According to LDA against the same structure, trigonal AgReO₄ (silver(I) perrhenate) (P3₁21, No. 152) (compare: structure) has a total energy in the local density approximation minus that of the lower structure in the attempt's report of 69 meV per atom.

At the LDA against the same structure level, cubic Mg₃In (Fm-3m, No. 225) (compare: structure) shows a total energy in the local density approximation minus that of the lower structure in the attempt's report of 47 meV per atom.

According to LDA against the same structure, theta-CuAl2 (I4/mcm) (compare: structure) has a total energy in the local density approximation minus that of the lower structure in the attempt's report of 27 meV per atom.

According to LDA against the same structure, LaB3O6 (C2/c) (compare: structure) has a total energy in the local density approximation minus that of the lower structure in the attempt's report of 51 meV per atom.

According to LDA against the same structure, PtGa (P213) (compare: structure) has a total energy in the local density approximation minus that of the lower structure in the attempt's report of -14 meV per atom.

At the LDA against the same structure level, SrB2O4 (Pbcn) (compare: structure) shows a total energy in the local density approximation minus that of the lower structure in the attempt's report of 70 meV per atom.

At the LDA against the same structure level, orthorhombic CoP₂ (cobalt diphosphide) (Pnnm, No. 58) (compare: structure) shows a total energy in the local density approximation minus that of the lower structure in the attempt's report of 40 meV per atom.

According to LDA against the same structure, tetragonal CaAl₂S₄ (calcium thioaluminate) (I-4, No. 82) (compare: structure) has a total energy in the local density approximation minus that of the lower structure in the attempt's report of 59 meV per atom.